Simulation summary

- La8PtPd5 (space group I-4), neutral Pd vacancy (site 1 of 2), 28-atom cell: r2SCAN meta-GGA mean radial shift ⟨Δr⟩ of the defect's first neighbours (negative if inward) -0.013 angstrom, max. displacement of host atoms 0.125 angstrom